crystal & case & functional & remark & energy change from the isolated neutral dangling bond and gaseous H2 to the initial state [eV] & ETS relative to neutral DB + H2(g) [eV] & relative energy of the final state (zero: separated neutral dangling bond and H2 gas molecule) [eV] \\
\hline
Ge dangling bond with three Ge back-bonds in the near-interface region of Ge(111) covered by GeO2 & 0.9 Å into the Ge from interface 2, total charge 0, reaction: Ge• + H2 → Ge-H + H & DFT (r2SCAN) & one path at one site in one model; the released atom ends up bonded, not free; not checked against measurements & 0.08 & 1.46 & 0.69 \\